Computed values

According to HSEsol, NbGaO$_4$(110) (space group I4$_1$md) (thickness t = 7.0 Å) has an ionization potential of 8.99 eV. At the HSE06 level, the (110) surface of Sr2GeN2 (space group Cmce) (4.8 Å film) shows an ionization potential of 3.19 eV. At the LDA level, Al$_2$InN$_3$(010) (space group Cc) (thickness t = 4.9 Å) shows an ionization potential of 5.01 eV. According to PBEsol, pseudobrookite-type TiSc$_2$O$_5$(001) (thickness t = 10.0 Å) has an ionization potential of 7.40 eV.